Calculations on the reaction O-H* + HfCp2Me2 → O-Hf(C5H5)2Me* + CH4 (HfCp2Me2 = bis(cyclopentadienyl)dimethylhafnium) on methylated amorphous SiO₂ with 2.8 Si-CH₃/nm² and 1.4 OH/nm² (model of SiOCH) (1.45 nm² periodic slab, gas held at 10 Pa) with transition-state theory on rev-vdW-DF2//r2SCAN+rVV10 (remark: not checked against measurements; one patch of a glass that a learned potential made; the slab may have a lower form) yield an Arrhenius-form activation energy for release of the gaseous product from the surface at 250 °C of 0.05 eV and a decadic logarithm of the rate constant for release of the gaseous product from the surface in s⁻¹ at 250 °C of 12.0.